DFT results

decomposition of adsorbed CH3NH to adsorbed CH3 and adsorbed NH on the Ir(111) surface was studied in harmonic transition-state theory on rev-vdW-DF2 (remark: this method missed its lab check on barriers), where its log10(k1/s⁻¹), forward step, T = 200 °C equals -4.0, its log10(k1/s⁻¹), forward step, T = 300 °C equals -0.9, its log10(k1/s⁻¹), forward step, T = 400 °C equals 1.2 and its common logarithm of the rate constant of the back reaction in s⁻¹ per site, at 300 °C and unit coverages equals -5.0.

Within harmonic transition-state theory on rev-vdW-DF2, the reaction Ru(CH3NC(CH3)NCH2)(Me-amd)* → Ru(Me-amd)* + CH3NC(CH3)NCH2* on Ru(10-11) (Me-amd: N,N'-dimethylacetamidinate) (remark: this method missed its lab check on barriers; the barrier may be too low, as DFT didn't follow the whole path) is found to have a log10(k1/s⁻¹), forward step, T = 200 °C of 2.1, a log10(k1/s⁻¹), forward step, T = 300 °C of 4.4, a log10(k1/s⁻¹), forward step, T = 400 °C of 5.9 and a common logarithm of the rate constant of the back reaction in s⁻¹ per site, at 300 °C and unit coverages of 2.5.

the dissociation of adsorbed MoO2Cl2 into adsorbed MoO2Cl and Cl on Mo(321) was studied in harmonic transition-state theory on RPBE//rev-vdW-DF2 (remark: it probably has a faster way to split; no saddle, as the path falls straight to the products), where its log10(k1/s⁻¹), forward step, T = 200 °C equals 10.4, its log10(k1/s⁻¹), forward step, T = 300 °C equals 10.9, its log10(k1/s⁻¹), forward step, T = 400 °C equals 11.2, its common logarithm of the rate constant of the back reaction in s⁻¹ per site, at 300 °C and unit coverages equals 4.1 and its log10 of the reactive sticking coefficient at 300 °C equals 0.0.

the reaction Co(acac)2* + O* → Co(CH3C(O)CHC(CH2)O)(acac)* + OH* on Co(0001) (acac: acetylacetonate) was studied in harmonic transition-state theory on rev-vdW-DF2 (remark: this method missed its lab check on barriers; the barrier may be too low, as DFT didn't follow the whole path), where its log10 of the forward rate constant in s⁻¹ at 200 °C, per site at unit coverages equals 5.3, its log10 of the forward rate constant in s⁻¹ at 300 °C, per site at unit coverages equals 6.5, its log10 of the forward rate constant in s⁻¹ at 400 °C, per site at unit coverages equals 7.4 and its common logarithm of the rate constant of the back reaction in s⁻¹ per site, at 300 °C and unit coverages equals 5.8.

the dissociation of adsorbed PH2 into adsorbed PH and H on Mo/N-terminated β-Mo2N(001) was studied in harmonic transition-state theory on RPBE//rev-vdW-DF2 (remark: the saddle is mainly another motion than the bond's breaking), where its log10(k1/s⁻¹), forward step, T = 200 °C equals 11.9, its log10(k1/s⁻¹), forward step, T = 300 °C equals 12.0 and its log10(k1/s⁻¹), forward step, T = 400 °C equals 12.1.

Within harmonic transition-state theory on RPBE//rev-vdW-DF2, MoOBr3* → MoOBr2* + Br* on the Mo/Si-terminated (110) surface of tetragonal MoSi2 is found to have a log10(k1/s⁻¹), forward step, T = 200 °C of 10.8, a log10(k1/s⁻¹), forward step, T = 300 °C of 11.2, a log10(k1/s⁻¹), forward step, T = 400 °C of 11.4 and a common logarithm of the rate constant of the back reaction in s⁻¹ per site, at 300 °C and unit coverages of 12.5.

the dissociation of adsorbed CH3CHC(O)CHCHC into adsorbed CH2CHC(O)CHCHC and H on Rh(211) was studied in harmonic transition-state theory on optB88-vdW//rev-vdW-DF2 (remark: the same calculation in rev-vdW-DF2 missed its lab check on barriers), where its log10(k1/s⁻¹), forward step, T = 200 °C equals 9.5, its log10(k1/s⁻¹), forward step, T = 300 °C equals 10.0, its log10(k1/s⁻¹), forward step, T = 400 °C equals 10.4 and its common logarithm of the rate constant of the back reaction in s⁻¹ per site, at 300 °C and unit coverages equals 6.4.

Within harmonic transition-state theory on rev-vdW-DF2, the reaction Al(Cp)* → Al* + (Cp)* on Al-terminated γ-TiAl(110) (remark: this method missed its lab check on barriers) is found to have a log10(k1/s⁻¹), forward step, T = 200 °C of 2.2, a log10(k1/s⁻¹), forward step, T = 300 °C of 4.1, a log10(k1/s⁻¹), forward step, T = 400 °C of 5.4, a common logarithm of the rate constant of the back reaction in s⁻¹ per site, at 300 °C and unit coverages of 11.0 and a log10 of the reactive sticking coefficient at 300 °C of 0.0.